When the 96 O atoms in InGaZnO4 (amorphous, low density, 5.24 g/cm³) (quenched structure 8, no defects) is calculated with DFT-r2SCAN (remark: not checked against measurements; a learned potential made the glass), the standard deviation of the initial-state O 1s core-level shift across atoms is 0.33 eV, the most negative initial-state O 1s XPS chemical shift from the mean binding energy is -0.94 eV and the maximum initial-state O 1s CLS (site BE minus the atoms' mean BE) is 0.76 eV.